Computed values

compound & case & theory & remark & transport cross section at 100 eV [Å²] & transport cross section at 300 eV [Å²] & transport cross section at 1000 eV [Å²] & transport cross section at 3000 eV [Å²] \\
\hline
isolated neutral Mn–Tl atom pair & lowest electronic state found, classical scattering, repulsive part of the potential, vs. center-of-mass energy & scalar-relativistic r2SCAN & not checked against measurements & 4.80 & 2.96 & 1.63 & 0.898 \\